DFT results

Task: estimate the r2SCAN+U with independent particles and r2SCAN+U's gap, where absorption reaches 1 per μm result for columbite-type NiV₂O₆ [No. 60] (remark: by direct transitions alone, 0.19 eV above the indirect gap).
Answer: photon energy at which the absorption coefficient reaches 1 μm⁻¹ 2.33 eV

Q: What does r2SCAN with independent particles and HSE06's gap, where absorption reaches 1 per μm give for CuPt-ordered GaAlAs2 [R3m]?
A: The photon energy at which the absorption coefficient reaches 1 μm⁻¹ is 1.78 eV.

Task: estimate the r2SCAN+U with independent particles and HSE06's gap, where absorption reaches 1 per μm result for BiMnAlO5 [Pbam] (gap: HSE06, wavelength: 589, thickness: 500) (remark: by direct transitions alone, 0.46 eV above the indirect gap).
Answer: photon energy at which the absorption coefficient reaches 1 μm⁻¹ 2.60 eV

Task: estimate the r2SCAN with independent particles and HSE06's gap, where absorption reaches 1 per μm result for rhombohedral LaGaO₃ (remark: by direct transitions alone, 0.19 eV above the indirect gap).
Answer: photon energy at which the absorption coefficient reaches 1 μm⁻¹ 5.66 eV